1. LiPN2 (space group I-42d): diffusion Monte Carlo on cohesion (with LDA's fixed nodes, against r2SCAN) DMC correction to the cohesive energy 0.04 eV per atom
2. BaSr2(AsO4)2 (space group R-3m): diffusion Monte Carlo on cohesion (with LDA's fixed nodes, against r2SCAN) DMC correction to the cohesive energy 0.00 eV per atom
3. Mg3P2 (space group Ia-3): diffusion Monte Carlo on cohesion (with LDA's fixed nodes, against r2SCAN) DMC correction to the cohesive energy -0.11 eV per atom
4. cubic zirconia (space group Fm-3m): diffusion Monte Carlo on cohesion (with LDA's fixed nodes, against r2SCAN) DMC correction to the cohesive energy 0.04 eV per atom